According to r²SCAN, an O atom (bonded to 1 In, 1 Ga and 1 Zn at 1.83 to 2.16 Å) in low-density amorphous InGaZnO4 (5.53 g/cm³) (quenched structure 7, no defects) (remark: such values missed their lab check; a learned potential made the glass) has a ¹⁷O NMR quadrupolar coupling parameter C_Q of 4.00 MHz and an asymmetry parameter of the nuclear quadrupole interaction of 0.78.